compound & system & functional & center-of-mass height h_COM measured from the sheet midplane [Å] & in-plane separation between the molecular center of mass (COM) and the center of the defect [Å] & angle between the line from the molecule's F to its H and the normal that points away from the sheet [degrees] & QTAIM charge of the molecule [e] & minimum distance between H of the molecule and N of the sheet [Å] & F-H bond length in the molecule [Å] \\
\hline
complex of one HF molecule with a free-standing hexagonal BN monolayer whose pore (one missing six-atom ring) is lined by 6 H atoms, one per rim atom & at its physisorption site & r²SCAN+rVV10 & 2.48 & 2.07 & 156 & -0.06 & 1.79 & 0.952 \\